crystal & system & functional & remark & result \\
\hline
β-Si3N4(0001) surface terminated with 6.0 NH2 and 6.0 NH per nm² & band of the Mo-N stretch of NH2 bonded to Mo (one mode per cell) at the reacting site after the step N-MoF5* + NH3 → N-MoF4(NH2)* + HF (earlier: MoF6 binds at N-H and loses F as HF; one surface proton had also moved), supercell cross-section 1.5 nm² & r²SCAN+rVV10 & not checked against measurements; the product may have lower forms & infrared intensity (per cell, field normal to the surface) 48 km/mol \\
(101) surface of α-cristobalite SiO2 with 4.9 Q³ silanols/nm² & band of the antisymmetric Si-O stretch of O bonded to two Si (one mode per cell) at the reacting site before the step O-SiMe3* + Sn(NMe2)4 → O-Sn(NMe2)3* + SiMe3(NMe2) (earlier: SiMe3(NMe2) binds at O-H and loses NMe2 as HNMe2), supercell cross-section 1.6 nm² & DFT-PBEsol & not checked against measurements; rough, from few k-points & infrared intensity (per cell, summed over both in-plane directions) 15 km/mol \\
hydroxyl-terminated α-Al2O3(0001) (15.3 μ-OH/nm²) & band of the antisymmetric Si-C stretch of CH3 bonded to Si (mixed with the Al-O stretch of OH bonded to two Al; rock of CH3 bonded to Si; 2 modes per cell) at the reacting site before the step O-SiMe3* + ZnEt2 → O-ZnEt* + SiMe3Et (earlier: SiMe3(NMe2) binds at O-H and loses NMe2 as HNMe2), supercell cross-section 1.4 nm² & DFT-PBEsol & not checked against measurements & infrared intensity (per cell, field normal to the surface) 26 km/mol \\
clean Rh(111) surface & band of the symmetric Mo-O stretch of O bonded to Mo and Rh (one mode per cell) at the reacting site after the step MoO2Cl2 → MoO2Cl* + Cl*, supercell cross-section 1.0 nm² & DFT-PBEsol & not checked against measurements; the product may have lower forms & infrared intensity (per cell, field normal to the surface) 0.9 km/mol \\
amorphous InGaZnO4 surface model (OH coverage = 6.9 nm⁻²) & band of the bend of OH bonded to two Zn (the lower in wavenumber of 2 such; one mode per cell) at the reacting site after the step O-H* + HfCl4 → O-HfCl3* + HCl, supercell cross-section 1.2 nm² & r²SCAN+rVV10 & not checked against measurements; one small patch, and a learned potential made the glass; the product may have lower forms & infrared intensity (per cell, field normal to the surface) 0.3 km/mol \\
clean Si0.5Ge0.5(001)(2×1) & band of the Si-H stretch of SiH2 bonded to C and Si (2 modes per cell) at the reacting site after the step SiH3CH3(g) → SiH2CH3* + H* (at the two atoms of one dimer (bare Si and bare Si)), supercell cross-section 2.5 nm² & DFT-PBEsol & not checked against measurements; the product may have lower forms; rough, from few k-points & infrared intensity (per cell, summed over both in-plane directions) 220 km/mol \\
fully passivated Ge(100)-2×1 with one SH on each dimer atom along one side of the row and one H on each along the other & band of the rock of CH3 bonded to Si (mixed with the antisymmetric Si-C stretch of CH3 bonded to Si; the 3rd highest in wavenumber of 3 such; 3 modes per cell) at the reacting site after the step S-H* + SiMe3(NMe2) → S-SiMe3* + HNMe2, supercell cross-section 1.3 nm² & r²SCAN+rVV10 & not checked against measurements; the product may have lower forms & infrared intensity (per cell, field normal to the surface) 0.4 km/mol \\
hydroxylated m-HfO2(-111) with 2.3 terminal and 2.3 bridging OH groups per nm² & band of the Hf-F stretch of F bonded to Hf and Mo (mixed with the skeletal bend at Mo bonded to five F and two O; Hf-O stretch of OH bonded to two Hf; the lower in wavenumber of 2 such; one mode per cell) at the reacting site before the step O-MoF5* + H2O → O-MoF4(OH)* + HF (earlier: MoF6 binds at O-H and loses F as HF), supercell cross-section 1.3 nm² & DFT-PBEsol & not checked against measurements; other bonds also changed, which the equation doesn't show; less sure, as it couples to atoms that were held & infrared intensity (per cell, field normal to the surface) 3.7 km/mol \\
clean Ru(0001) surface & band of the symmetric B-Cl stretch of Cl bonded to B and Ru (mixed with the Ru-B stretch of B bonded to two Cl and three Ru; one mode per cell) at the reacting site after the step BCl3 → BCl2* + Cl*, supercell cross-section 1.0 nm² & rev-vdW-DF2 & not checked against measurements; the product may have lower forms & infrared intensity (per cell, field normal to the surface) 2.2 km/mol \\
fully passivated Si(100)-2×1 with one NH2 on each dimer atom along one side of the row and one H on each along the other & band of the wag of NH2 bonded to Si (4 modes per cell) at the reacting site before the step N-H* + MoO2Cl2 → N-MoO2Cl* + HCl, supercell cross-section 1.2 nm² & DFT-PBEsol & not checked against measurements & infrared intensity (per cell, field normal to the surface) 190 km/mol \\
clean Mo(110) surface & band of the C-H stretch of CH3 bonded to Al and Mo (the higher in wavenumber of 2 such; one mode per cell) at the reacting site after the step AlHMe2 → AlMe2* + H*, supercell cross-section 1.1 nm² & r²SCAN+rVV10 & not checked against measurements; the product may have lower forms & infrared intensity (per cell, field normal to the surface) 2.1 km/mol \\